Computed values

According to r2SCAN, tetragonal Co2Zr3B2N3 (I4/mmm) has an interband ε2 (3 eV) of 16 and an interband ε2 (5 eV) of 10. According to r2SCAN+rVV10, monoclinic dicopper antimonide (Cu2Sb) (C2/m) has an interband ε2 (0.5 eV) of 75, an interband ε2 (0.75 eV) of 61, an interband ε2 (1 eV) of 41, an interband ε2 (1.25 eV) of 31, an interband ε2 (1.5 eV) of 25 and an interband ε2 (2 eV) of 18. According to r2SCAN, tetragonal CaNiGa3 (I4mm) has an interband ε2 (3 eV) of 15 and an interband ε2 (5 eV) of 7.1. According to r2SCAN, tetragonal CaPd2Sb2 (P4/nmm) has an interband ε2 (0.5 eV) of 89, an interband ε2 (0.75 eV) of 46, an interband ε2 (1 eV) of 29, an interband ε2 (1.25 eV) of 24, an interband ε2 (1.5 eV) of 14 and an interband ε2 (2 eV) of 7.1.